First-principles data

Within transition-state theory on r2SCAN+rVV10, the reaction O-VO(OiPr)2* → O-VO(OH)(OiPr)* + MeCH=CH2 (alkene elimination; following O-H* + VO(OiPr)3 → O-VO(OiPr)2* + iPrOH; the grafted V is bonded to one O of the surface) on hydroxylated (101) surface of α-cristobalite SiO₂, 4.9 OH nm⁻², all single silanols (periodic surface cell, 1.63 nm²) (remark: not checked against measurements) is found to have a log10 of the rate constant of crossing the barrier in s⁻¹ (100 °C) of -9.2, a log10 of the rate constant of crossing the barrier in s⁻¹ (200 °C) of -4.4, a log10 of the rate constant of crossing the barrier in s⁻¹ (300 °C) of -1.2 and a log10 of the rate constant of crossing the barrier in s⁻¹ (400 °C) of 1.0.